Simulation summary

- tetragonal Mg25Mn2Se27 in I-4m2, middle dopant–dopant configuration: HSE06 hybrid DFT closest separation of the Mn atom pair 5.953 Å